{"compound": "Si vacancy with N in place of C beside it near the interface of nitrided SiO2 on the polar faces of 4H-SiC", "system": "3.2 Å into the 4H-SiC from interface 1, the Si face, (0001), of 4H-SiC against nitrided SiO2", "method": "TASK", "remark": "one site in one model; the same calculation in HSE06 missed its lab check", "thermodynamic transition level ε(-1/-2) relative to the 4H-SiC valence band maximum [eV]": 1.68, "thermodynamic transition level ε(-2/-3) relative to the 4H-SiC valence band maximum [eV]": 2.41}